Simulation summary

r2SCAN meta-GGA gives FeScTe (F-43m) a magnetic moment per atom of 0.33 μB per atom.